| Crystal | Symmetry | Case | Theory | Result |
|---|---|---|---|---|
| Sn2Sb4Te5 | No. 166 | - | DFT-PBE | magnetic moment 0.0 Bohr magnetons per atom |
| Ti3MnRh2Si3 | No. 38 | - | DFT-r2SCAN | maximum local magnetic moment 2.54 Bohr magnetons; spontaneous magnetization 0.11 T; magnitude of the spin polarization at the Fermi level 0.0 %; min(E_non-FM) − EFM 13 meV per magnetic atom |
| MgNb2N4 | No. 227 | - | DFT-r2SCAN | enthalpy of formation -1.1 eV per atom |
| Mn2O3F | No. 38 | - | r2SCAN+U | atomic volume 10 Å³ per atom |
| LiCaAl3N4 | No. 88 | - | r2SCAN+rVV10 | enthalpy of formation -1.4 eV per atom |
| La2FeMoO8 | No. 82 | - | r2SCAN+U | density 5.58 g/cm³; E_hull (compound itself excluded from the hull) 89 meV/atom |
| NaB2F7 | No. 5 | - | DFT-r2SCAN | atomic volume 14 Å³ per atom |
| CaCo2Si2 | No. 139 | - | DFT-r2SCAN | density 4.81 g/cm³; E_hull (compound itself excluded from the hull) -48 meV/atom; crystal binding energy relative to isolated atoms 4.72 eV per atom; DOS at EF 0.32 per eV per atom |
| Sc3Ni4Si4 | Immm | - | DFT-r2SCAN | enthalpy of formation -0.9 eV per atom |
| Cs2Sn(OH)6 | R-3 | - | r2SCAN+rVV10 | calculated bandgap 4.4 eV |
| CuMn2F6 | No. 12 | - | r2SCAN+U | maximum local magnetic moment 4.18 Bohr magnetons; spontaneous magnetization 0.96 T; min(E_non-FM) − EFM -64.7 meV per magnetic atom |
| NiV3S6 | P1 | double counting: fixed, kelvin: 600 | PBEsol+DMFT at 600 K with a fixed double counting, paramagnetic | energy gap from paramagnetic DMFT 0.0 eV; DMFT mass enhancement 1.9; DMFT Sommerfeld coefficient Cel/T per formula unit 49.2 mJ/(mol K²); largest long-lived local moment along one axis in paramagnetic DMFT 1.0 Bohr magnetons; maximum DMFT instantaneous local moment √⟨m_z²⟩ 2.03 Bohr magnetons |